clean Cu(111) surface, reaction C4H10O3P* → C4H9* + HO3P* at a full inhibitor layer of butylphosphonic acid (bound by BuPO3H2 → PC4H10O3* + ½ H2; 5.4 per nm²), 1.48 nm² of surface per supercell by r2SCAN+rVV10 (remark: a surface atom is also pulled from its site; other bonds change too) => d_TS(P–C) of the bond cleaved in the reaction 2.38 Å, lower limit of the transition-state imaginary frequency 65 cm⁻¹